Simulation summary

Compound  Symmetry  Case  Theory  Strain-induced change in total energy [meV per atom]  Longitudinal stress in uniaxial tension (+) or compression (−) [GPa]
CoPt2Ni9  P4/mmm  +1.6% uniaxial strain along [100]  SevenNet-0 (machine-learned potential)  0.952  1.679